Simulation summary

formula; symmetry; system; functional; result
hexagonal In₂AuNi₃; P6/mmm; (0001)-plane biaxial strain: -1.6%; TPSS; "DOS within ~0.2 eV of E_F 0.793 states/eV per atom; elastic strain energy 8.090 meV/atom; mean biaxial stress (tension positive) -4.707 GPa"
monoclinic TiCaP₂O₈; C2/m; (100)-plane biaxial strain: +3.6%; DFT (PBEsol); average volume per atom 13 A^3/atom